DFT results

ordered In0.25Ga0.75Se, neutral Se vacancy (V_Se) (site 2 of 4) in a sheet, 32-atom supercell / HSE06 / calculated widest gap in the density of states around EF 1.469 eV / calculated HOMO-LUMO gap 1.469 eV
K4GaBr5 in I4, neutral Br vacancy (V_Br) (5-fold site), 30-atom supercell / HSE06 / calculated widest gap in the density of states around EF 2.836 eV / calculated HOMO-LUMO gap 1.184 eV / total spin magnetic moment of the cell 1 μB / largest single-site spin moment (m_max) 0.346 μB
ordered MgGa1.5Al0.5O4 in C2/m / HSE06 / calculated widest gap in the density of states around EF 4.913 eV / calculated HOMO-LUMO gap 4.913 eV
LuBiO4 in C2/c, N atom occupying an O lattice site (N_O) (3-fold site), on 1 of 16 sublattice sites / HSE12 (remark: doubtful: the result may have an error that comes from the set-up or the analysis) / calculated widest gap in the density of states around EF 2.276 eV
Rb2Ti6O13 in C2/m, neutral O interstitial, 42-atom cell / HSE06 / calculated widest gap in the density of states around EF 4.371 eV / calculated HOMO-LUMO gap 4.371 eV
MgCu2SnSe4 in I-4, Pb substituting for Sn, 1 in 4 / HSE06 (remark: doubtful) / calculated widest gap in the density of states around EF 0.708 eV
Sn3Ge4 in Cm, neutral Ge-on-Sn antisite defect (Ge_Sn) (site 1 of 6), 42-atom supercell / HSE06 / calculated widest gap in the density of states around EF 0.213 eV / calculated HOMO-LUMO gap 0.213 eV
CoOsF6 in R-3 / r2SCANh (remark: doubtful) / calculated widest gap in the density of states around EF 1.196 eV
4H-zinc(II) sulfide, Ge atom occupying a S lattice site (Ge_S) (site 1 of 2), on 1 of 16 sublattice sites / B3PW91 (remark: doubtful) / calculated widest gap in the density of states around EF 1.027 eV / total spin magnetic moment of the cell 0.500 μB / largest single-site spin moment (m_max) 0.150 μB; vs lab value: undoped ZnS (4H, P63mc): band gap = 3.85 eV
chalcopyrite silver aluminium telluride, Ti atom occupying an Al lattice site (Ti_Al), on 1 of 8 sublattice sites / DD-RSH-CAM / calculated widest gap in the density of states around EF 2.156 eV / calculated HOMO-LUMO gap 2.156 eV / total spin magnetic moment of the cell 1 μB / largest single-site spin moment (m_max) 0.978 μB; vs lab value: undoped AgAlTe2 (chalcopyrite, I-42d): band gap = 2.27 eV (300 K)
InGa3PAs3 in P1 / MS1 / calculated widest gap in the density of states around EF 0.522 eV / calculated HOMO-LUMO gap 0.522 eV
ZnHfN2 in P3m1 / HISS / calculated widest gap in the density of states around EF 3.939 eV / calculated HOMO-LUMO gap 3.939 eV
tantalum(V) oxide in Cmmm, Sn atom occupying a Ta lattice site (Sn_Ta), with 8.33% tin / PBEsol / calculated widest gap in the density of states around EF 2.388 eV / calculated HOMO-LUMO gap 0.000 eV; vs lab value: undoped Ta2O5 (phase not stated): band gap = 3.9 eV
RbLaTl2Br6 in R3, Se atom occupying a Br lattice site (Se_Br) (2-fold site), with 8.33% selenium / CAM-B3LYP (remark: doubtful) / calculated widest gap in the density of states around EF 4.304 eV
orthorhombic silver aluminum oxide, Li atom occupying an Ag lattice site (Li_Ag), on 1 of 8 sublattice sites / PBEsol / calculated widest gap in the density of states around EF 0.878 eV / calculated HOMO-LUMO gap 0.878 eV; vs lab value: undoped AgAlO2 (orthorhombic β, Pna21): band gap = 2.95 eV
CsCrSe2 in R-3m, Sb substituting for Se, 1 in 14 / r2SCAN+rVV10 / calculated widest gap in the density of states around EF 0.425 eV / calculated HOMO-LUMO gap 0.113 eV